DFT results

BiIn2WO8 (Cmmm) | DFT (r2SCAN) | abs. cross section per particle volume (small sphere in water, 400–700 nm): 7.5 μm²/μm³ | abs. cross section per particle volume (small sphere in water, 700–1350 nm): 15 μm²/μm³
La3Ga8Al3 (Immm) | DFT (r2SCAN) | abs. cross section per particle volume (small sphere in water, 400–700 nm): 11 μm²/μm³ | abs. cross section per particle volume (small sphere in water, 700–1350 nm): 3.3 μm²/μm³
Ca-Ag-In compound CaAgIn6 (#65) | DFT (r2SCAN) | abs. cross section per particle volume (small sphere in water, 400–700 nm): 7.6 μm²/μm³ | abs. cross section per particle volume (small sphere in water, 700–1350 nm): 1.7 μm²/μm³
Ba2InBiSb (P21/m) | r2SCAN+rVV10 | abs. cross section per particle volume (small sphere in water, 400–700 nm): 13 μm²/μm³ | abs. cross section per particle volume (small sphere in water, 700–1350 nm): 5.8 μm²/μm³
NbNiSi (niobium nickel silicide) (#62) | DFT (r2SCAN) | abs. cross section per particle volume (small sphere in water, 400–700 nm): 12 μm²/μm³ | abs. cross section per particle volume (small sphere in water, 700–1350 nm): 4.3 μm²/μm³
Ba2PdGa3Ge4 (P-4m2) | DFT (r2SCAN) | abs. cross section per particle volume (small sphere in water, 400–700 nm): 16 μm²/μm³ | abs. cross section per particle volume (small sphere in water, 700–1350 nm): 4.9 μm²/μm³
Sc-In compound Sc2In3 (#43) | DFT (r2SCAN) | abs. cross section per particle volume (small sphere in water, 400–700 nm): 16 μm²/μm³ | abs. cross section per particle volume (small sphere in water, 700–1350 nm): 5.3 μm²/μm³
Rh-Ga compound Rh2Ga (#194) | DFT (r2SCAN) | abs. cross section per particle volume (small sphere in water, 400–700 nm): 15 μm²/μm³ | abs. cross section per particle volume (small sphere in water, 700–1350 nm): 4.4 μm²/μm³